At the HSE06 level, the v_O[0] defect (next to 1 Si and 2 Sn) in orthorhombic HfSn2SiO8 in Immm, orthorhombic (relative to the pure elements, supercell of 24 atoms) shows a formation energy E_f of 3.68 eV.
According to MS1, Mg7ZnO8 in R-3m has a calculated largest energy gap near the Fermi level of 4.087 eV and a calculated E_gap (HOMO-LUMO) of 4.087 eV.
At the PBEsol level, the (110) surface of monoclinic K2OsBr6 (potassium hexabromoosmate) in C2/m, monoclinic (11.7 Å thick film) shows a surface energy per unit area of 0.07 J/m^2.
According to r²SCAN+D3(BJ), the Bi_Sn defect (site 2 of 2) in trigonal TaSn4Se10 in P-3m1, trigonal (sublattice concentration 1/12) has a unit-cell parameter a of 3.773 angstrom, a length of lattice vector c of 31.19 angstrom, a mean distance between the dopant and its 6 nearest neighbours of 2.833 angstrom and a change in cell volume per atom of 0.763 %.
At the TASK level, the Co_Si defect in gamma-pentaniobium trisilicide (sublattice concentration 1/12) shows a DOS within ~0.4 eV of EF of 0.615 states/eV per atom.
At the r²SCAN+SOC level, orthorhombic Sc3BiTe2(001) in Immm, orthorhombic (6.2 Å thick film) shows a work function of 3.09 eV.
At the PBEsol level, orthorhombic ZrGa2(010) in Cmmm, orthorhombic (6.4 Å thick film) shows a surface energy per unit area of 1.37 J/m^2.
According to r2SCAN, the v_Li[0] defect (site 2 of 3) in rhombohedral Li5HF4 in R-3m, rhombohedral (40 atoms per supercell) has a calculated largest energy gap near the Fermi level of 5.522 eV and a calculated E_gap (HOMO-LUMO) of 0.000 eV.
At the sX-LDA level, tetragonal Ca2MgAu(110) in P4/mmm, tetragonal (10.2 Å thick film) (remark: doubtful) shows a DOS within ~0.2 eV of EF of 0.721 states/eV per atom.
At the r2SCAN level, orthorhombic Hf3TiAu4 in Fmm2, orthorhombic (remark: doubtful: two programs disagree under PBEsol) shows a total magnetic moment per atom of 0.30 μB/atom.
At the HISS level, orthorhombic CsKC2(010) in Pnma, orthorhombic (14.6 Å thick film) shows a calculated bandgap energy of 3.89 eV.
According to HISS+SOC, monoclinic Sn4S3Se4Te in Pm, monoclinic has a calculated largest energy gap near the Fermi level of 0.365 eV and a calculated E_gap (HOMO-LUMO) of 0.365 eV.